Computed values

- GaZnIO6 [P321]: a learned potential, on a structure that the potential relaxed and DFT didn't volume by a learned potential, on a structure that it relaxed and DFT didn't 10.59 Å³ per atom, formation energy by a learned potential, on a structure that it relaxed and DFT didn't -1.233 eV per atom, energy above rivals by a learned potential, on a structure that it relaxed and DFT didn't -21 meV per atom
- Ti13C8Bi8 [P3m1]: a learned potential, on a structure that the potential relaxed and DFT didn't volume by a learned potential, on a structure that it relaxed and DFT didn't 16.79 Å³ per atom, formation energy by a learned potential, on a structure that it relaxed and DFT didn't -0.556 eV per atom, energy above rivals by a learned potential, on a structure that it relaxed and DFT didn't 59 meV per atom